DFT results

Task: estimate the HSE06 result for SiO2 [C2/c].
Answer: cell parameter a 13.98 Å, b lattice parameter 5.002 Å and cell length c 8.856 Å

Task: estimate the PBEsol result for CaMg2La [#225].
Answer: cell parameter a 7.835 Å

Q: What does r2SCAN give for Bi at the Ag position (BiAg) in chalcopyrite silver aluminium diselenide (1 in 8)?
A: The cell parameter a is 6.096 Å, the cell length c is 10.78 Å and the relative change in volume per atom is 1.887 %.

Task: estimate the PBEsol result for Ti3MnFe2 [P4/mmm].
Answer: cell parameter a 2.922 Å and cell length c 8.786 Å

Task: estimate the r2SCAN+rVV10 result for Hf3PtS8 [#164].
Answer: cell parameter a 3.601 Å and cell length c 22.85 Å

Q: What does r2SCAN give for Mg5PdCu4 [#123]?
A: The cell parameter a is 3.128 Å, the cell length c is 15.66 Å, the density is 5.226 g cm⁻³, the nearest-neighbor distance averaged over all atoms is 2.707 Å and the shortest nearest-neighbor distance is 2.701 Å.

Task: estimate the r2SCAN result for Fe at the Cu position (FeCu) in wurtz-stannite CZSiS (1 in 8).
Answer: cell parameter a 7.314 Å, b lattice parameter 6.425 Å, cell length c 6.119 Å, ⟨d⟩ from the doped site to its 4 NNs 2.304 Å and relative change in volume per atom 0.333 %

Task: estimate the r2SCAN result for As at the C position (AsC) (4-fold site) in GeSi3C3Sn [#38] (1 in 12).
Answer: cell parameter a 3.400 Å, b lattice parameter 6.976 Å, cell length c 9.857 Å, ⟨d⟩ from the doped site to its 2 NNs 2.289 Å and relative change in volume per atom 4.238 %